Computed values

We ran r2SCAN on the (0001) surface of GdCd2 [P6/mmm] (ending in 2 Cd over Gd) and found that its WF is 4.04 eV.